Simulation summary

transition-state theory on r2SCAN+rVV10 predicts that the reaction Si-O + H2 → Si-H + H-O of one molecule with one Si-O bond in amorphous phase of Si₄O₅N₂ (at a typical Si–O–Si linkage of 152°, breaking bond 1.63 Å, target Si bonded to 2 O and 2 N, leaving O to 2 Si) (remark: not checked against measurements; a learned potential made the glass; may be several orders of magnitude too high; the highest of 2 saddles; no tunnelling or back reaction) has a common logarithm of the rate constant in s⁻¹ at T = 25 °C, given a molecule neighboring the bond of -40.4 and a log10 of the reaction rate per bond in s⁻¹ at 25 °C, in equilibrium with the gas at 1 bar of -41.4.
LAK with a full core hole on r2SCAN geometries gives an O atom (neighbours Ga at 1.89 Å (which has 5 O), Ga at 1.94 Å (6 O), In at 2.10 Å (6 O)) in amorphous 1:4:1 indium-gallium-zinc oxide (defect-free, melt-quenched sample 4, broadened by 1 eV, energy scale aligned to the experimental peak of ZnO) (remark: not checked against measurements; a learned potential made the glass) an oxygen K-edge photoabsorption cross section at peak 1 of 3 of 0.91 Mb, a σ_abs at O K-edge peak 2 of 3 of 0.87 Mb and a σ_peak (O K-edge XAS, peak 3 of 3) of 0.66 Mb.